{"compound": "a-GaZnO (Ga:Zn = 1:2)", "system": "O vacancy holding one H (charge 0; as H on metal; the missing O was bonded to 1 Ga and 3 Zn; nearest metals Ga at 2.0 Å, Zn at 2.0 Å, Zn at 2.3 Å, Zn at 2.4 Å and Ga at 3.6 Å)", "method": "HSE06 on r2SCAN geometries", "remark": "not checked against measurements; a learned potential made the glass; this form is never the stable one in HSE06", "standard deviation of the whole ESR pattern from In, Ga and H hyperfine splittings [mT]": 1.8, "standard deviation of the whole ESR pattern from In, Ga and H hyperfine splittings (without the nucleus that adds most) [mT]": 1.2, "participation ratio of the spin (as a share of a cell of about 160 atoms)": 0.037}
{"compound": "a-InGaO (In:Ga = 1:5)", "system": "O vacancy holding one H (charge 0; as H on metal; the missing O was bonded to 4 Ga; nearest metals Ga at 1.9 Å, Ga at 2.1 Å, Ga at 2.5 Å, Ga at 2.5 Å and Ga at 2.6 Å)", "method": "HSE06 on r2SCAN geometries", "remark": "not checked against measurements; a learned potential made the glass; it may ionize in a larger cell; this form is never the stable one in HSE06", "standard deviation of the whole ESR pattern from In, Ga and H hyperfine splittings [mT]": 106.0, "standard deviation of the whole ESR pattern from In, Ga and H hyperfine splittings (without the nucleus that adds most) [mT]": 20.8, "participation ratio of the spin (as a share of a cell of about 180 atoms)": 0.025}